monoclinic HfO2 in P21/c, copper–calcium defect pair (Cu_i–Ca_Hf), energetically preferred configuration in each charge state
functional: hybrid DFT (HSE06)
remark: the supercell may bias an open shell's anisotropy; not checked against measurements
slope of the formation energy with tensile biaxial strain in the (001) plane (charge 0): -239 meV/%
slope of the formation energy with tensile strain under uniaxial stress along [100] (charge 0): -128 meV/%

quartz (SiO2) in P3221, hafnium–boron defect pair (Hf_Si–B_Si), charge 0, spin 1/2, about C1 symmetry, nucleus: O with 1 B at 1.48 Å and 1 Hf at 2.03 Å, with the most spin
functional: PBEsol on HSE06 geometries
isotropic ¹⁷O hyperfine coupling a: -33.6 MHz
axial ¹⁷O hyperfine coupling b (A∥ = a + 2b): -77.1 MHz
quadrupole coupling eQVzz/h of ¹⁷O: -7.59 MHz
net spin on the atom (in its Voronoi cell): 0.505 electrons

NiSi2 in Fm-3m, copper diffusion via vacancies, substitutional on the Ni site, paired with V_Ni
functional: DFT (r2SCAN)
remark: this method missed its lab check; an upper bound
activation energy of diffusion at a fixed vacancy concentration: 3.30 eV

SiH3CH3* → SiH2CH3* + H* on I-precovered, Si-terminated TaSi2(10-12) (6.5 I/nm²), slab area 1.53 × 10⁻¹⁴ cm² per cell
functional: harmonic transition-state theory on RPBE//rev-vdW-DF2
remark: an adsorbed state may be short-lived; the surface itself rearranges; the barrier may be far too high, as the path may not begin at the reactant's lowest pose; the layer rearranges into a higher form than its reference, and a lower one may exist; the search may have missed a lower arrangement of the layer; the barrier may be far too high, as the top wasn't joined to the reactant; getting through the layer probably has a higher barrier; no saddle, as the path falls straight to the products
log10 of the backward rate constant in s⁻¹ (300 °C, per site at unit coverages): 9.0

α-GaN, germanium–calcium defect pair (Ge_Ga–Ca_Ga), energetically preferred configuration in each charge state
functional: hybrid DFT (HSE06)
remark: not checked against measurements
relaxation volume (charge 0): 9.7 Å³
slope of the formation energy with tensile biaxial strain in the (001) plane (charge 0): -204 meV/%
slope of the formation energy with tensile strain under uniaxial stress along [100] (charge 0): -69 meV/%

Fe in Im-3m, sheared along [-1-11] on (123), cell otherwise free to relax
functional: RPBE
remark: not checked against measurements; functionals differ widely for this metal
engineering shear strain at the peak stress: 14 %

Si-containing symmetric tilt CSL boundary Σ13 (431)[-111] in fcc-Cu, on Cu sites, solute coverage 3.07 atoms/nm²
functional: LAK + Landauer transport
remark: the same calculation in r2SCAN missed its lab check on pure metals' clean boundaries; may not be converged
specific resistance added to the clean boundary's: 0.17 fΩ m²
specific resistance: 0.317 fΩ m²
mean electron reflection probability: 26.8 %
Landauer conductance per area: 0.8444 ×10¹⁵ S/m²

transition state of the gas-phase reaction Ru(C2H5)Cp(CO)2 + Si(NH2)(OSiH3)3 → Ru(NH2)Cp(CO)2 + Si(OSiH3)3(CH2CH3), singlet path; second reactant: a molecular model of an amino group on oxide; surface modeled: silicon oxynitride
functional: ωB97X-D3(BJ)
Si-C distance (forming bond): 1.95 Å
Si-C Mayer bond order (forming bond): 0.99

single H-for-W substitution in the uppermost atomic plane of W(100), H displaced to one side of the vacant site, energy includes forming the vacancy
functional: rev-vdW-DF2
remark: metastable, as the impurity lies lower away from the site
height of H above the clean surface's top atoms: -0.14 Å
displacement of H from the lattice site: 1.19 Å
distance from H to the nearest W: 1.90 Å
Bader charge of H: -0.39 e
largest displacement of a host atom: 0.31 Å

(111) face of β-PbF2, top Pb atom (originally bonded to 7 F) carrying 2 H (the surface has 2 F fewer), periodic surface cell, 1.35 nm² in area
functional: r2SCAN+rVV10
remark: a state may be metastable
Bader charge of the Pb atom: 1.16 e
total Bader charge of the ligands: -0.93 e
outward displacement of the Pb atom: 0.14 Å
length of the Pb atom's shortest bond to the surface: 2.36 Å
number of the Pb atom's remaining bonds to the surface: 2

Si(110) slab with H atoms on the remaining surface sites, band of the Si-H stretch of SiH bonded to three Si (2 modes per cell) beside the reacting site before the step PH3(g) → PH2* + H* (at two bonded surface atoms (bare Si and bare Si)), computational cell 1.3 nm² in area
functional: r2SCAN+rVV10
harmonic wavenumber (intensity-weighted mean): 2141 cm-1
anharmonic wavenumber (Morse estimate): 2060 cm-1
harmonic wavenumber with D in place of H: 1539 cm-1

adsorbed P atom on IrSi(011) with Si termination, cell axes with b < a < c, 1.3 P/nm², most stable site
functional: rev-vdW-DF2
remark: this method missed its lab check on pure metals
adsorption energy (P taken from gaseous PH3 minus 3/2 H2, negative if exothermic): -0.99 eV

CH3CCHC* dissociation to CH2CCHC* + H* over Si-terminated HfSi(210) (lattice constants b < c < a)
functional: harmonic transition-state theory on optB88-vdW//rev-vdW-DF2
remark: the same calculation in rev-vdW-DF2 missed its lab check on barriers
log10 of the forward rate constant in s⁻¹ (200 °C): 4.5
log10 of the forward rate constant in s⁻¹ (300 °C): 6.0
log10 of the forward rate constant in s⁻¹ (400 °C): 7.1
log10 of the backward rate constant in s⁻¹ (300 °C, per site at unit coverages): 7.9

dissociation step *Zn(C2H5)2 → *Zn(C2H5) + *C2H5 on F/Mo(110) with 10.7 F atoms per nm² already on the surface, slab area 1.12 × 10⁻¹⁴ cm² per cell
functional: optB88-vdW//rev-vdW-DF2
remark: the same calculation in rev-vdW-DF2 missed its lab check on clean surfaces' barriers; the layer rearranges into a higher form than its reference, and a lower one may exist; an adsorbed state may be short-lived; the layer has a lower arrangement that the search missed; no saddle, as the path falls straight to the products
energy of the proposed path's top above the adsorbed reactant: 0.19 eV

wurtzite ZnO, oxygen self-interstitial (O_i), spin-polarized, total moment 1 μB at charge state +1 and 0 μB at charge state 0
functional: r2SCAN + one-dimensional multiphonon theory with HSE06 coupling
remark: one charge would lose its carrier to a band; from an extrapolated curve; such values missed their lab check badly, and real capture can be far faster
direct multiphonon capture cross-section at 300 K (hole capture at charge 0): 4.9e-20 cm²

amorphous Ga-Zn oxide (Ga:Zn = 1:5), O atom (bonded to 1 Ga and 2 Zn at 1.79 to 1.93 Å), defect-free, quenched sample 5
functional: HSE06 on r2SCAN geometries
remark: such values missed their lab check; a learned potential made the glass; the sign means little, as η is near 1
quadrupole coupling C_Q of ¹⁷O: 3.96 MHz

SiH4 adsorbed on Si-terminated CoSi2(111) precovered with 5.4 Co per nm², 1.12 nm² cell
functional: r2SCAN+rVV10//rev-vdW-DF2
remark: the same calculation in rev-vdW-DF2 missed its lab check on clean surfaces; may include the slab's own magnetism; an adsorbed state may be short-lived; it may split as it lands; it binds differently on the clean surface
change in adsorption energy from the clean surface (positive if weaker): -1.38 eV

Al4Sb3As in P-43m, interstitial Cl, an ordered alloy
functional: hybrid DFT (HSE06)
distance from the Cl atom to its nearest neighbour, Al (charge +1): 2.27 Å

amorphous phase of In-Ga-Zn-O with 3:2:1 cation stoichiometry, O atom (neighbours Ga at 1.91 Å (which has 5 O), In at 2.06 Å (6 O), In at 2.18 Å (6 O), In at 2.32 Å (6 O); 2.36 Å from the defect) at an O vacancy (charge +2; the missing O was bonded to 3 In and 1 Zn; nearest metals In at 2.3 Å, In at 2.3 Å, Zn at 2.5 Å, In at 2.5 Å and Ga at 3.4 Å)
functional: r2SCAN with half a core hole
remark: such values missed their lab check; a learned potential made the glass; includes a lasting rearrangement of the glass
shift of the onset of the O K-edge absorption (relative to the same atom without the defect): 0.00 eV
shift of the centroid of the O K-edge absorption (relative to the same atom without the defect): -0.23 eV

amorphous indium-zinc oxide (1:5 In:Zn), O atom (bonded to 3 Zn; to 4 Zn without the defect; 3.89 Å from the defect) at interstitial H (charge +1; as a hydroxyl; nearest metals Zn at 2.2 Å, Zn at 2.3 Å, Zn at 2.4 Å, Zn at 2.5 Å and Zn at 2.6 Å)
functional: DFT (r2SCAN)
remark: not checked against measurements; a learned potential made the glass; without the cell's charged background, about 0.2 eV higher per unit of positive charge; with the core hole its sign may differ
initial-state O 1s binding-energy shift (relative to its element's mean in the defect-free film): -0.31 eV
initial-state O 1s binding-energy shift (relative to the same atom without the defect): -0.67 eV

AlAs (F-43m) with Si on 3.12% of the As sites (6.8×10²⁰ cm⁻³), periodic array of neutral dopants, at the undoped r2SCAN lattice, no spin-orbit coupling
functional: LAK on r2SCAN geometries
remark: the same calculation in HSE06 missed its lab check
optical effective mass (undoped host with as many holes in rigid bands): 0.568 m_e
unscreened plasma energy (undoped host with as many holes in rigid bands): 1.29 eV

bimolecular gas-phase exchange AlH(CH3)2 + SnCl4 → AlH(CH3)Cl + Sn(CH3)Cl3
functional: transition-state theory with Eckart tunneling on r2SCAN-D4//ωB97X-D3(BJ)
remark: not checked against measurements; overstated, as the saddle lies below the reactants
log10 of the rate constant in cm³ molecule⁻¹ s⁻¹ (100 °C, high-pressure limit): -14.6
log10 of the rate constant in cm³ molecule⁻¹ s⁻¹ (200 °C, high-pressure limit): -14.6
log10 of the rate constant in cm³ molecule⁻¹ s⁻¹ (300 °C, high-pressure limit): -14.6
log10 of the rate constant in cm³ molecule⁻¹ s⁻¹ (400 °C, high-pressure limit): -14.6

initially bare TiN(100), then modified (N replaced by 2 O: 8.4 per nm²), recoil ejection of O from the surface, kick along the outward normal to the O atom, which has 3 O-Ti bonds to the surface and lies 0.21 Å below the highest atom, 0.71 nm² cell at 0 K
functional: DFT (r2SCAN)
remark: not checked against measurements
frozen-atom removal energy (to take neutral O far away with every atom frozen): 9.17 eV

amorphous phase of In-Ga-Zn-O with 1:4:1 cation stoichiometry, Ga atom (with a share of the trapped electrons; neighbours O at 1.92, 1.96 and 1.98 Å; nearest metal In at 2.78 Å; 1.61 Å from the defect) at an O vacancy (charge 0; the missing O was bonded to 3 In and 1 Ga; nearest metals Ga at 1.6 Å, In at 1.8 Å, In at 2.6 Å, In at 2.7 Å and Ga at 3.2 Å)
functional: LAK on r2SCAN geometries
remark: such values missed their lab check; a learned potential made the glass
quadrupole coupling C_Q of ⁷¹Ga: -21.6 MHz
field-gradient asymmetry η: 0.35